WSe2 (P63/mmc), interstitial Mn
functional: the study of a defect (r²SCAN+rVV10, against HSE06's band edges)
mid-gap defect formation energy in the most favourable chemical-potential limit: 2.74 eV
midgap interstitial formation energy E_form relative to the elemental phase: 1.80 eV

beta-zinc oxalate
functional: HSE06
calculated smallest direct band-gap energy E_g,dir: 5.19 eV

MgZnSnO4 (Imma)
functional: HSE06
calculated band gap: 3.93 eV

gallium(III) oxide (Cc, no. 9)
functional: r²SCAN+rVV10
total magnetic moment per atom: 0.00 μB per atom

Nb2PdTe6 (C2/m)
functional: rev-vdW-DF2
volumetric mass density: 7.27 g/cc
ΔE vs. competing phases: 20 meV/atom
DOS(E_F): 0.24 per eV per atom

Mg3BN3 (P63/mmc)
functional: a search for surface states (r²SCAN)
calculated energy depth to which empty surface states extend into the bandgap: 0.00 eV
calculated extension of filled surface states into the gap from the valence band edge: 0.26 eV
calculated portion of the bandgap spanned by surface states: 0.26 eV

ordered CdTe0.2S0.8 (I-4m2, no. 119)
functional: r²SCAN+rVV10
formation enthalpy: -0.71 eV/atom

Th3InC2 (P6_3/mmc, no. 194)
functional: r2SCAN
modulus of rigidity: 38 GPa
Young's modulus (Y): 99 GPa